DFT results

Calculations on cubic KCu3MnS4 [P-43m, cubic] (biaxial ε∥ = +1.5%, (001) plane) with DFT (LDA) yield a net spin moment of 0.33 Bohr magnetons per atom.
With DFT (LDA), we obtain for trigonal ReSn2S6 [P-3m1, trigonal] a net spin moment of 0.07 Bohr magnetons per atom.
With DFT-PBEsol, we obtain for orthorhombic Fe2Ni2O [Cmmm, orthorhombic] (-0.75% uniaxial strain parallel to [001]) a net spin moment of 1.49 Bohr magnetons per atom.
Calculations on orthorhombic VNbSe4 [Cmmm, orthorhombic] with revPBE yield a net spin moment of 0.29 Bohr magnetons per atom.